- BiSbSe<sub>2</sub>Te, freestanding sheet, bilayer, parallel stacking, Se over Se: LDA conduction band minimum below the vacuum level 4.84 eV
- ordered MnNiSe0.5S0.5Te [P3m1], superlattice with a 1 + 1 repeat: LDA E<sub>f</sub> -0.18 eV per atom
- NbS<sub>2</sub>, freestanding sheet, bilayer, parallel stacking, S over S: r2SCAN+rVV10 electronic density of states near the Fermi level (within about 0.2 eV) 0.866 states/eV per atom, bilayer binding energy 0.226 J m⁻²
- HgPbTe<sub>2</sub>, freestanding sheet, bilayer, parallel stacking, Te over Hg: r2SCAN+D3(BJ) bilayer binding energy 0.253 J m⁻²